Calculated properties

The (110) surface of chalcopyrite GaAlAs2 in I-42d (6.0 Å film) was studied in HISS+SOC (remark: doubtful: it includes the strain energy of another functional's geometry), where its surface energy γ equals 0.89 J/m².

Within r2SCAN, the (100) surface of SrPdSb in I41md (6.7 Å film) is found to have a surface energy γ of 0.98 J/m².

The (110) surface plane of Ag2Au5 in C2/c (d_slab = 9.3 Å) was studied in HSE06 (remark: doubtful: it includes the strain energy of another functional's geometry), where its surface energy γ equals 0.93 J/m².

Within PET-MAD-S 1.6 (machine-learned potential), the (11-20) surface of SrInAlGe2 in P3m1 (6.5 Å film) is found to have a surface energy γ of 0.78 J/m².